Ga₂Pd₂ScY (space group #164), (11-20) slab, 8.8 Å slab; WC (remark: doubtful: it includes the strain energy of another functional's geometry); surface energy: 1.69 J/m²
Zr2Ni2GaSb (space group I-42d), (110) surface, 10.5 Å film; HSE06 hybrid DFT (remark: doubtful: it includes the strain energy of another functional's geometry); surface energy: 2.00 J/m²
NiAs-type ScTe (space group P63/mmc), (11-20) surface, 6.1 Å film; r²SCAN+SOC (remark: doubtful: it includes the strain energy of another functional's geometry); surface energy: 0.78 J/m²
Al₆Cu₃Rh (space group #156), (11-20) slab, 8.3 Å slab; r²SCAN+D3(BJ) (remark: doubtful: it includes the strain energy of another functional's geometry); surface energy: 1.72 J/m²
Zr2N (space group I41/amd), (110) surface, 7.9 Å film; DFT (PBEsol); surface energy: 2.49 J/m²
BaLaTe₂ (space group #166), (11-20) slab, 4.6 Å slab; rMS-RPBEl (remark: doubtful: it includes the strain energy of another functional's geometry); surface energy: 0.46 J/m²
BeCdSn2As4 (space group I-4), (100) surface, 8.7 Å film; HSE06 hybrid DFT; surface energy: 0.78 J/m²
ordered AlAs₀.₂₅Sb₀.₇₅ (space group #156), (11-20) slab, 8.5 Å slab; DFT (PBEsol); surface energy: 0.54 J/m²
Au₄InSb₂Sn (space group #139), (100) slab, 14.1 Å slab; r2SCAN meta-GGA; surface energy: 0.46 J/m²
Pb₆S₅Te (space group #12), (010) slab, 12.8 Å slab; MACE-MPA-0 (machine-learned potential); surface energy: 0.22 J/m²
ordered Hf₀.₅Ti₀.₅N (space group #194), (11-20) slab, 7.7 Å slab; mBEEF (remark: doubtful: it includes the strain energy of another functional's geometry); surface energy: 2.55 J/m²
Ga₂O₇Si₂ (space group #14), (010) slab, 14.1 Å slab; DFT (PBEsol); surface energy: 1.13 J/m²
Pt4Pd4Zn (space group I4/mmm), (100) surface, 8.2 Å film; DFT (PBEsol); surface energy: 2.26 J/m²
Mo₂TaTi (space group #63), (001) slab, 9.0 Å slab; PET-OMAD-S (machine-learned potential); surface energy: 2.55 J/m²
NiIn6Bi2 (space group P-62m), (10-10) surface, 13.8 Å film; r²SCAN+rVV10; surface energy: 0.50 J/m²
ordered Ta₁.₅Nb₁.₅Pt (space group #155), (10-10) slab, 6.3 Å slab; HSE06 hybrid DFT (remark: doubtful: it includes the strain energy of another functional's geometry); surface energy: 2.79 J/m²
Ge₄Se₂SnTe₃ (space group #160), (11-20) slab, 8.3 Å slab; r2SCAN meta-GGA; surface energy: 0.22 J/m²
In₄SbTe₃ (space group #139), (100) slab, 9.2 Å slab; DFT (PBEsol); surface energy: 0.31 J/m²
Ga₄Mn₂Y (space group #139), (101) slab, 8.0 Å slab; r2SCAN meta-GGA; surface energy: 0.98 J/m²
Pd₂Sc₂Sn (space group #127), (100) slab, 3.7 Å slab; HSE06 hybrid DFT (remark: doubtful: it includes the strain energy of another functional's geometry); surface energy: 1.37 J/m²
Cu₃Ge₂Sc₃Si (space group #189), (10-10) slab, 22.2 Å slab; DFT-LDA (remark: doubtful: it includes the strain energy of another functional's geometry); surface energy: 1.98 J/m²
Mg4ScZn5 (space group P4/mmm), (110) surface, 9.2 Å film; MACE-MPA-0 (machine-learned potential); surface energy: 0.78 J/m²
CaAg2Ga (space group R-3m), (10-10) surface, 5.2 Å film; HISS (remark: doubtful: it includes the strain energy of another functional's geometry); surface energy: 0.71 J/m²
Ca₂CrN₃ (space group #2), (100) slab, 9.4 Å slab; optB86b-vdW (remark: doubtful: it includes the strain energy of another functional's geometry); surface energy: 1.29 J/m²
Co₂Ni₂Pt (space group #139), (110) slab, 7.3 Å slab; DFT (PBEsol); surface energy: 2.49 J/m²
AlAs₂Ga₂P (space group #44), (010) slab, 17.8 Å slab; MS2 (remark: doubtful: it includes the strain energy of another functional's geometry); surface energy: 0.71 J/m²
LaOSn (space group #129), (100) slab, 4.0 Å slab; DFT-LDA (remark: doubtful: it includes the strain energy of another functional's geometry); surface energy: 0.81 J/m²
iridium diboride (IrB₂) (space group #59), (100) slab, 6.3 Å slab; HSE06 hybrid DFT (remark: doubtful: it includes the strain energy of another functional's geometry); surface energy: 1.93 J/m²
LaZr2Sn (space group Cmcm), (001) surface, 8.8 Å film; AM05 (remark: doubtful: it includes the strain energy of another functional's geometry); surface energy: 1.47 J/m²
HfTiCu (space group P4/mmm), (101) surface, 11.7 Å film; HSE06 hybrid DFT (remark: doubtful: it includes the strain energy of another functional's geometry); surface energy: 2.29 J/m²
Co4ZnGa3 (space group R-3m), (10-10) surface, 3.5 Å film; PET-OMat-S (machine-learned potential); surface energy: 1.65 J/m²
H₄K₂Pt (space group #136), (100) slab, 13.9 Å slab; DFT-LDA (remark: doubtful: it includes the strain energy of another functional's geometry); surface energy: 0.27 J/m²